- ScZr7Ru in R3, no. 146, (01-12) facet: r2SCAN E_surf 1.74 J/m^2